Computed values

| Compound | System | Theory | Remark | Energy barrier for the entire pathway, neglecting zero-point vibrational energy [eV] |
|---|---|---|---|---|
| C diffusion from a deeper to a shallower site at Co/Si-terminated CoSi(100) | 1.3 C atoms/nm², from its most stable site up to 2.15 Å deep to that on the surface | BEEF-vdW on rescaled rev-vdW-DF2 geometries | not checked against measurements | 0.00 |